DFT results

alpha-WB (I41/amd)
functional: r2SCAN
remark: not checked against measurements
squared Drude plasma frequency (ħω_p)² along a: 39.9 eV²
squared Drude plasma frequency (ħω_p)² along c: 24.6 eV²